Calculated properties

MgAuInTe3 (P1) by PBEsol => calculated VBM–CBM gap 0.00 eV
monoclinic Cd5SSe2Te2 (Cm, no. 8), (010) face, film 8.8 angstroms in thickness by PBEsol => surface formation energy 0.29 J/m²
trigonal RhTeBr (P3m1, no. 156), two-dimensional crystal, 1-layer by HSE06+D3(BJ) (remark: doubtful) => electron affinity χ 3.71 eV
alpha-SrSiO3 (C2/c), In substituting for Sr (site 2 of 2), 1 in 6 by DD-RSH-CAM (remark: doubtful) => calculated largest energy gap near the Fermi level 3.542 eV
tetragonal IrTi2Si2 (P4/mbm, no. 127), substitutional Co on the Ir site (Co(Ir)), 1/8 substitution by GAM (remark: doubtful: it includes the strain energy of another functional's geometry) => substitution energy E_sub 0.67 eV
tetragonal AuIrSr4 (P4/mmm, no. 123), (101) face, film 8.5 angstroms in thickness by PBEsol => calculated VBM–CBM gap 0.00 eV
tetragonal CrBr2 (chromous bromide) (P42/mnm, no. 136), (001) face, film 7.5 angstroms in thickness by PBEsol+U => highest spin moment of any atom 3.950 μ_B
Sr2MgBi2 (Cmc21), (100) surface, 4.9 Å film by HSE06 => E_vac − E_VBM 4.04 eV
orthorhombic Cr3V2ZrNb6 (Cmmm, no. 65) by PBEsol => formation energy 0.11 eV atom⁻¹
rhombohedral MgAsSe3 (R-3, no. 148) by r2SCAN+D3(BJ) (remark: doubtful) => hole effective mass (harmonic mean over directions) 0.894 mₑ
monoclinic V3Se4 (C2/m, no. 12), (010) face, film 8.3 angstroms in thickness by r2SCAN (remark: not the ground state; doubtful) => E_vac − E_VBM 5.01 eV
orthorhombic Cu2MgSiS4 (Pmn21, no. 31), substitutional Sr on the Mg site (Sr(Mg)), 1/4 substitution by r2SCAN => substitution energy E_sub -1.00 eV